Computed values

compound, symmetry, method, magnetic moment [μB per atom]
La7GeN5, Cmcm, DFT (r2SCAN), 0.04
RaEu2NiO5, Immm, r²SCAN+U, 0.00
Mg2CrRh3, Cmmm, DFT (r2SCAN), 0.00
Cs3Mn2Cl2F5, I4/mmm, r²SCAN+U, 0.00
LaEuRu4Si4, P4/mmm, DFT (r2SCAN), 0.69
AgCrS2, P6_3/mmc, DFT (r2SCAN), 0.00
BiCuNpO6, P-31c, DFT (r2SCAN), 0.00
Rb2NaUCl6, P2_1/c, r²SCAN+U, 0.30
V2Cr4Ga3C3, C2/c, DFT (r2SCAN), 0.00
TlCr(PO4)2, R-3, r²SCAN+U, 0.08
La4MnCl5, C2/m, r²SCAN+rVV10, 0.18
MoCr10C3, Fm-3m, DFT (r2SCAN), 0.00
Cs2USe2Br2, I4/mmm, r²SCAN+rVV10, 0.00
SrMn4O8, C2/m, r²SCAN+U, 1.08
ScCo4Si2, P42/mnm, DFT (r2SCAN), 0.80
SrV2O5, Pmmn, r²SCAN+U, 0.00